Simulation summary

crystal; space group; system; theory; remark; result
hexagonal Pd2Si; P-62m; helium trapped by the silicon vacancy, most stable of the inequivalent Si sites, He next to 9 Pd, Si vacancy formation counted, references He gas and pure Si; r2SCAN+rVV10 on rescaled r2SCAN geometries; not checked against measurements; "E_sol (no ZPE) 3.77 eV; zero-point-corrected dissolution energy (zero-point term from r²SCAN) 3.83 eV"
gas-phase dissociation Nb(O)HEt2⁺ (rearranged) → Nb(O)HEt + C2H5⁺; -; -; ωB97M-V//ωB97X-D3(BJ); not checked against measurements; reaction energy for dissociation at 0 K 3.74 eV
α-cristobalite SiO2(101) with 4.9 single silanols per nm²; -; "reaction O-Ni(C5H5)* + NH3 → O-Ni(NH2)* + CpH (co-reactant's ligand exchange; following O-H* + NiCp2 → O-Ni(C5H5)* + CpH; the grafted Ni is bonded to one O of the surface), 1.63 nm² cell"; rev-vdW-DF2//r2SCAN+rVV10; not checked against measurements; "adsorption energy prior to reaction, negative for binding -0.88 eV; overall reaction energy, from separated reactants to separated products 1.43 eV; reaction energy at the most stable site found, from separated reactants to separated products 1.22 eV; reaction energy from separated reactants to adsorbed products, before desorption 0.56 eV; desorption energy of the gas-phase product 0.87 eV"
trigonal Ta2N; P-31m; antimony diffusing interstitially; PBEsol on r2SCAN geometries; not checked against measurements; "activation energy for migration within the (001) plane 1.22 eV; migration barrier in all three dimensions 2.87 eV; formation energy of the highest transition state for Sb migration, referenced to bulk Sb 10.13 eV"
OH⁻-driven cleavage of the Si-O linkage of Si(OH)2F-OH in water; -; 3 additional explicit H₂O, etchant at 1 mol L⁻¹, associative reaction path; PBE0-D3(BJ)/SMD//B3LYP-D4; this method missed its lab check; "ΔG of the reactant complex vs. separated reactants (25 °C) -27.9 kJ mol⁻¹; free energy of the Si–O bond-forming transition state TS1 relative to the isolated reactants at 25 °C 24.5 kJ mol⁻¹; G_rel of the intermediate (adduct, 25 °C, separated reactants as reference) -14.3 kJ mol⁻¹; relative Gibbs energy of TS2 at 25 °C (Si-O cleavage and 2 H transfers, separated reactants set to zero) 24.6 kJ mol⁻¹; Gibbs free energy of the product complex relative to the separated reactants at 25 °C -28.1 kJ mol⁻¹"
rutile TiO2; -; iridium incorporated on the titanium sublattice, charge +2, spin 3/2, about D2h symmetry, nucleus: Ti with 6 O at 1.86 to 2.06 Å, 3.06 Å from the atom with the most spin, mean of 2 alike; r2SCAN on HSE06 geometries; not checked against measurements; ⁴⁷Ti QCC 10.5 MHz
clean Mo(110) + 7.2 Cl/nm²; -; recoil ejection of Cl from the surface, Cl recoil perpendicular to and away from the surface, outermost site, 3 Cl–Mo surface bonds, cell area 0.84 nm², 0 K; r2SCAN molecular dynamics; "this method missed its lab check on differences between elements' cohesive energies; the fragment may still share charge with the slab where its flight was stopped; from the kinematics of one elastic head-on hit from behind, so not a sputtering threshold"; "E_min for He ions to deliver the threshold recoil 11.9 eV; E_min for Ne ions to deliver the threshold recoil 4.70 eV; E_min for Ar ions to deliver the threshold recoil 4.36 eV; E_min for Kr ions to deliver the threshold recoil 5.20 eV; E_min for Xe ions to deliver the threshold recoil 6.49 eV; min. e-beam energy for threshold recoil 66.0 keV"
Ge(110) with 1 ML on-top H (one per top Ge) and 0.7 O/nm² adsorbed; -; reaction H2O(g) → O(surface) + H2(g), surface unit cell of 1.36 nm²; r2SCAN+rVV10; this method missed its lab check on metals; integral reaction energy at this coverage, averaged from zero coverage -0.06 eV